| crystal | space group | case | functional | remark | result |
|---|---|---|---|---|---|
| Ag₃IS | No. 155 | - | DFT-PBE | - | heat of formation -0.12 eV/atom |
| AuIrSn₂Zr₂ | No. 160 | - | DFT-PBEsol | - | volume per atom 21.5 Å^3/atom |
| ordered Ga₀.₅Al₀.₅N | No. 31 | under 6 GPa pressure | TPSS | - | computed E_gap 2.99 eV |
| KMnNaO₃ | No. 63 | - | DFT-r2SCAN | - | magnetic moment 0.00 Bohr magnetons per atom |
| RuW | No. 227 | - | LDA+SOC | doubtful: it includes the strain energy of another functional's geometry | ΔE relative to the R3̄m configuration -8.992 meV per atom |
| CoAgSi2 | Pmn21 | at 3 GPa | vdW-DF-C09 | - | volume per atom 13.8 Å^3/atom |
| HfO₉Pb₃Zr₂ | No. 123 | - | SevenNet-l3i5 (machine-learned potential) | without LO-TO splitting | maximum zone-center phonon frequency (no LO-TO splitting) 718 cm^-1 |
| MoTi | No. 12 | ε_[001] = +2.25%, uniaxial | DFT (LDA) | - | density of states N(E) averaged over approximately E_F ± 0.2 eV 1.336 states/eV per atom; energy relative to the unstrained structure 3.360 meV per atom; uniaxial stress (+ tensile, − compressive) 3.583 GPa |
| Ta3NiSi4 | Pm | -4.5% biaxial strain in the (001) plane | DFT-PBEsol | - | energy relative to the unstrained structure 42.37 meV per atom; average in-plane stress (tensile positive) -11.14 GPa |
| Ba2TaTiO6 | P4/mmm | - | optB88-vdW | - | volume per atom 13.5 Å^3/atom |
| FeMnNi₆ | No. 123 | +0.5% equibiaxial strain in (100) | PET-OMat-S (machine-learned potential) | - | energy relative to the unstrained structure 0.384 meV per atom; average in-plane stress (tensile positive) 1.106 GPa |
| AgAsIP | No. 25 | - | DFT-PBEsol | - | density of states N(E) averaged over approximately E_F ± 0.2 eV 0.371 states/eV per atom; ⟨v_F⟩ 7.088 10⁵ m/s |